{"compound": "Tl2O6BrCl", "space_group": "R3m", "method": "BEEF-vdW", "volume per atom [Å^3/atom]": 20.6}
{"compound": "orthorhombic Fe₅Zn", "space_group": "Cmmm, orthorhombic", "method": "MACE-MPA-0 (machine-learned potential)", "volume per atom [Å^3/atom]": 12.1}
{"compound": "trigonal K₂AgCoH₆", "space_group": "P3̄m1, trigonal", "method": "DFT-r2SCAN", "volume per atom [Å^3/atom]": 13.8}
{"compound": "rhombohedral Ti₂RhC", "space_group": "R3̄m, rhombohedral", "method": "DFT-r2SCAN", "volume per atom [Å^3/atom]": 12.7}
{"compound": "monoclinic Ta₄W₃", "space_group": "Cm, monoclinic", "method": "DFT-PBEsol", "volume per atom [Å^3/atom]": 16.7}
{"compound": "tetragonal Sr₃BeN₂O", "space_group": "P4/mmm, tetragonal", "method": "DFT-r2SCAN", "volume per atom [Å^3/atom]": 17.2}
{"compound": "orthorhombic ScTiNi", "space_group": "Pnma, orthorhombic", "method": "DFT-PBEsol", "volume per atom [Å^3/atom]": 16.3}
{"compound": "orthorhombic Ca₂AgN", "space_group": "Cmcm, orthorhombic", "method": "DFT-PBEsol", "volume per atom [Å^3/atom]": 19.6}